{"compound": "hydroxylated α-cristobalite SiO2(101) with 4.9 single silanols per nm²", "system": "reaction O-Fe(iPr-amd)* + H2O → O-Fe(OH)* + HiPr-amd (co-reactant's ligand exchange; following O-H* + Fe(iPr-amd)2 → O-Fe(iPr-amd)* + HiPr-amd; the grafted Fe is bonded to one O and one OH of the surface; iPr-amd = N,N'-diisopropylacetamidinato), 1.63 nm² supercell", "method": "r2SCAN+rVV10", "remark": "not checked against measurements", "binding energy before reaction (negative if bound) [eV]": -0.80, "reaction energy ΔE, separated reactants → separated products [eV]": 0.67, "reaction energy from separated reactants to separated products, best site found [eV]": 0.31, "reaction energy from separated reactants to adsorbed products, before desorption [eV]": -1.16, "desorption energy of the volatile product [eV]": 1.83}
{"compound": "Ge(111) whose top-layer Ge atoms each carry one Br", "system": "etch step (*Ge)3GeBr + HCl(g) → (*Ge)2GeBrCl + *GeH (HCl breaking the Ge-Ge back bond), 1.25 nm² supercell", "method": "rev-vdW-DF2//r2SCAN+rVV10", "remark": "not checked against measurements", "initial-state adsorption energy E_ads (negative values indicate binding) [eV]": -0.16, "reaction energy with the separated reactants as the zero of energy [eV]": 1.73}